Simulation summary

Q: What does DFT (PBEsol) give for HfWO5 in I4mm (remark: doubtful)?
A: The hole mass (harmonic mean over directions) is 1.606 m_e.

Task: estimate the DFT (PBEsol) result for ZnCdSc4Se8 in C2 (using the ZnCdIn4Se8 cell parameters) (remark: doubtful).
Answer: hole mass (harmonic mean over directions) 2.683 m_e

Task: estimate the GFN1-xTB (tight binding) result for W2MoS4Se2 in P3m1 (-1% strain applied along the [0001] axis).
Answer: hole mass (harmonic mean over directions) 0.659 m_e, energy relative to the unstrained cell 0.421 meV/atom and uniaxial stress, positive in tension -0.790 GPa

Q: What does r2SCAN meta-GGA give for ordered In0.5Ga0.5P in Cm (under an applied pressure of 0.5 GPa)?
A: The hole mass (harmonic mean over directions) is 0.212 m_e.

Task: estimate the DFT (PBEsol) result for Sr2ZrTiO6 in P4/mmm (remark: doubtful).
Answer: hole mass (harmonic mean over directions) 1.259 m_e

Task: estimate the r2SCAN+D3(BJ) result for Sn3S4Se2 in Cm.
Answer: hole mass (harmonic mean over directions) 0.738 m_e

Q: What does revPBE give for YGaAl2N4 in P3m1?
A: The hole mass (harmonic mean over directions) is 0.868 m_e.

Task: estimate the r2SCAN meta-GGA result for Ba2ZrTiO6 in I4/mmm (on the lattice of Ba2ZrPbO6) (remark: doubtful).
Answer: hole mass (harmonic mean over directions) 1.329 m_e

Q: What does DFT (PBE) give for KAu3S2 in C2/m (+2.25% uniaxial strain along [001]) (remark: doubtful)?
A: The hole mass (harmonic mean over directions) is 2.074 m_e.

Q: What does DFT (PBE) give for Pb2SnTiO6 in P21/c?
A: The hole mass (harmonic mean over directions) is 0.713 m_e.

Task: estimate the DFT (PBEsol) result for TiSO5 in Pnma (biaxially strained by +0.8% in the (001) plane) (remark: doubtful).
Answer: hole mass (harmonic mean over directions) 1.614 m_e

Q: What does AM05 give for MgCd2ZnO4 in P3m1 (biaxially strained by -0.5% in the (11-20) plane)?
A: The hole mass (harmonic mean over directions) is 0.340 m_e.

Task: estimate the PBE+U result for Cu2AlGaO4 in P-3m1 (remark: doubtful).
Answer: hole mass (harmonic mean over directions) 2.479 m_e

Task: estimate the DFT (PBE) result for LaScSi2O7 in C2 (biaxially strained by +2.4% in the (010) plane).
Answer: hole mass (harmonic mean over directions) 2.477 m_e, energy relative to the unstrained cell 10.23 meV/atom and mean in-plane stress, positive in tension 5.336 GPa

Task: estimate the r2SCAN meta-GGA result for MgZnAl4O8 in Cm (+1.5% biaxial strain parallel to (001), zero out-of-plane strain) (remark: doubtful).
Answer: hole mass (harmonic mean over directions) 5.372 m_e and energy relative to the unstrained cell 5.633 meV/atom

Task: estimate the DFT (PBE) result for ordered Sn0.5Si0.5C in P-4m2 (-1.6% strain applied along the [100] axis).
Answer: hole mass (harmonic mean over directions) 0.376 m_e, energy relative to the unstrained cell 3.564 meV/atom and uniaxial stress, positive in tension -5.262 GPa

Q: What does DFT (PBE) give for open-framework silicon (Si24) (biaxially strained by -3% in the (100) plane) (remark: doubtful: the gap is so narrow that the bands may be inverted)?
A: The hole mass (harmonic mean over directions) is 0.299 m_e.
When unstrained Si (Fd-3m) is measured, the hole mass is 0.49 m_e (300 K).

Task: estimate the DFT (PBEsol) result for titanium dioxide in P6422 (biaxially strained by -2% in the (0001) plane) (remark: doubtful).
Answer: hole mass (harmonic mean over directions) 1.668 m_e
Experimentally, unstrained TiO2 (anatase, I41/amd) has a hole mass of 0.8 m_e.

Q: What does DFT (PBE) give for LiAuCl2 in R-3m?
A: The hole mass (harmonic mean over directions) is 1.029 m_e.

Q: What does rev-vdW-DF2 give for ordered GeSe0.75S0.25 in Cmc21?
A: The hole mass (harmonic mean over directions) is 0.367 m_e and the energy relative to the Pm order is -0.516 meV/atom.

Task: estimate the DFT-LDA result for SrPbTi2O6 in Pmm2 (+4.5% shear strain between [001] and [100]) (remark: doubtful).
Answer: hole mass (harmonic mean over directions) 1.006 m_e

Q: What does DFT-LDA give for In4Se3S in P3m1?
A: The hole mass (harmonic mean over directions) is 0.104 m_e.

Task: estimate the PW91 result for monoclinic lithium metaborate (under an applied pressure of 2 GPa) (remark: doubtful).
Answer: hole mass (harmonic mean over directions) 2.140 m_e

Task: estimate the DFT (PBEsol) result for zinc indium telluride in I-4 (under an applied pressure of 1.5 GPa).
Answer: hole mass (harmonic mean over directions) 0.161 m_e

Q: What does DFT (PBEsol) give for Zn4S2TeSe in P-4m2 (remark: doubtful)?
A: The hole mass (harmonic mean over directions) is 0.308 m_e.

Task: estimate the r2SCAN meta-GGA result for Mg3CdGe2Si2N8 in P1.
Answer: hole mass (harmonic mean over directions) 1.172 m_e

Task: estimate the DFT (PBE) result for ordered Ge0.125Si0.875 in P-4m2.
Answer: hole mass (harmonic mean over directions) 0.201 m_e

Task: estimate the optB88-vdW result for YTaBr7F in P1 (remark: doubtful).
Answer: hole mass (harmonic mean over directions) 2.784 m_e

Task: estimate the DFT (PBE) result for rubidium hexafluorozirconate in P-3m1 (remark: doubtful).
Answer: hole mass (harmonic mean over directions) 7.913 m_e

Q: What does rev-vdW-DF2 give for CdSnO2 in Pm (remark: doubtful)?
A: The hole mass (harmonic mean over directions) is 1.163 m_e.

Q: What does DFT-LDA give for Sb4GaVO10 in Cm (biaxially strained by -1.6% in the (001) plane) (remark: doubtful)?
A: The hole mass (harmonic mean over directions) is 2.821 m_e.

Task: estimate the DFT (PBEsol) result for aluminum sulfide in Cc.
Answer: hole mass (harmonic mean over directions) 1.387 m_e